DFT results

| Crystal | Symmetry | Case | Functional | Remark | Result |
|---|---|---|---|---|---|
| free pair of neutral sulfur and titanium atoms | - | lowest potential curve found, separated-atom asymptote set to zero | scalar-relativistic MP2 | not checked against measurements | V(r = 1.6 Å) -0.155 eV; V(r = 1.8 Å) -3.517 eV |
| the gas-phase dissociation SiOF → SiO + F | - | - | PBE0-D3(BJ)//ωB97X-D3(BJ) | not checked against measurements | bond dissociation energy (BDE) at 0 K 3.66 eV |
| Al<sub>3</sub>Lu | Pm-3m | atomic site-swapping disorder, S<sub>LRO</sub> = 0.74, versus 1 for the ordered crystal and 0 for random site occupancy | r2SCAN on PBEsol geometries | - | approximate Lu share of the projected DOS at the Fermi level 68 %; approximate Al share of the projected DOS at the Fermi level 32 % |
| SiC | F-43m | interstitial lithium at an intrinsic stacking fault on the (111) plane, q = +1 | HSE06 on r2SCAN geometries (VASP) | not checked against measurements; uncertain by about 0.01 eV from the potential step across the fault | minimum segregation energy over sites in the planar fault, for the side of the polar fault on which the defect has the lower energy, negative if bound to the fault 0.258 eV; minimum segregation energy over sites near the planar fault, for the side of the polar fault on which the defect has the lower energy, negative if bound to the fault 0.001 eV |
| a-In-Zn-O (cation ratio In:Zn = 1:3) | - | Zn atom (neighbours O at 1.93, 2.01, 2.03 and 2.07 Å; H at 2.02 Å; nearest metal Zn at 2.86 Å; 2.02 Å from the defect) at interstitial H (charge 0; as H on metal; nearest metals Zn at 1.7 Å, Zn at 2.0 Å, Zn at 2.0 Å, Zn at 2.7 Å and Zn at 3.1 Å) | LAK on r2SCAN geometries | a learned potential made the glass; the structure isn't a minimum in HSE06; this form is never the stable one in HSE06 | N<sub>s</sub>↑ − N<sub>s</sub>↓ in the atom's PAW sphere -0.005 electrons; p component of the local spin magnetization in the PAW sphere -0.004 electrons; spin-up minus spin-down d occupation in the atom's PAW sphere 0.018 electrons |
| amorphous indium gallium zinc oxide with an atomic ratio of In:Ga:Zn = 1:1:2 | - | Zn atom (bonded to 4 O; 3.58 Å from the defect) at interstitial H (charge +1; as a hydroxyl; nearest metals Zn at 2.2 Å, Zn at 2.4 Å, Zn at 2.5 Å, Ga at 2.5 Å and In at 2.7 Å) | HSE06 on r2SCAN geometries | such values missed their lab check; a learned potential made the glass | zinc-67 quadrupolar coupling C_Q 24.1 MHz |
| gaseous MoS2⁻ | - | quartet, anion of: molybdenum disulfide | ωB97X-D3(BJ) | - | harmonic frequency 1 of 3 (lowest to highest) 105 cm-1; harmonic frequency 2 of 3 (lowest to highest) 500 cm-1; harmonic frequency 3 of 3 (lowest to highest) 527 cm-1 |
| the transition state of the gas-phase ligand exchange Ir(acac)(CO)2 + AlH3 → IrH(CO)2 + AlH2(acac) | - | singlet path, step 1 of 2; acac: acetylacetonate | ωB97X-D3(BJ) | - | distance between the Ir and O atoms whose bond is broken in the reaction 2.14 Å; Ir-O MBO (bond broken on reaction) 0.58; distance between the Al and H atoms whose bond is broken in the reaction 1.69 Å; Al-H MBO (bond broken on reaction) 0.72; Ir–H distance (bond formed in the reaction) 1.90 Å; bond order (Mayer) of the Ir–H bond formed on going from reactants to products 0.20 |
| sinoite (Si<sub>2</sub>N<sub>2</sub>O) | - | H–P defect pair (H<sub>i</sub>–P<sub>Si</sub>), charge +1, spin 1/2, about C1 symmetry, nucleus: N with 3 Si at 1.72 to 1.73 Å, 2.52 Å from the atom with the most spin | r2SCAN on HSE06 geometries | this charge is never the stable one; in a test radical the isotropic part was over 25% off the all-electron value | isotropic part of the nitrogen-14 hyperfine tensor 7.36 MHz; nitrogen-14 anisotropic hyperfine parameter (A∥ − a)/2 2.41 MHz |
| dehydrated surface of amorphous SiO<sub>2</sub> bearing strained, exposed Si centers and 1.4 free OH groups per square nanometer | - | MoO2Cl2 adsorbed on a full inhibitor layer of aniline (bound by aniline → C6H6N* + H*; 1.4 per nm²), less one molecule per cell,, 1.45 nm² supercell, gas pressure 10 Pa | transition-state theory on r2SCAN+rVV10 | not checked against measurements; one patch of a glass that a learned potential made; the slab has a lower form; with estimated vibrations | log10 of the equilibrium fractional coverage of the molecular (non-dissociated) precursor state at 400 °C, ignoring its reactions -7.8 |
| gaseous AlCl2(NH2) | - | name: amidodichloroaluminium | binary-encounter-Bethe (BEB) theory on Hartree-Fock orbitals with an ωB97M-V threshold | not checked against measurements | total cross section for ionization by electron impact at 100 eV 10.7 Å²; total cross section for ionization by electron impact at 200 eV 8.28 Å²; total cross section for ionization by electron impact at 500 eV 4.77 Å²; total cross section for ionization by electron impact at 1000 eV 2.86 Å² |
| O vacancy near the amorphous HfO<sub>2</sub>/amorphous In<sub>2</sub>O<sub>3</sub> interface | - | 2.0 Å into the amorphous HfO2 from interface 1, total charge +1, reaction: H in the O vacancy → the vacancy + H on a nearby anion | DFT-HSE06 | one path at one site in one model; not checked against measurements | energy barrier from the initial state to the transition state 1.54 eV |